{"compound": "O5RuSr2", "space_group": "P4/mcc", "method": "r2SCAN", "magnetization M [μB/atom]": 0.00}
{"compound": "AlNbO6Pt", "space_group": "Pbcn", "method": "r2SCAN+rVV10", "magnetization M [μB/atom]": 0.00}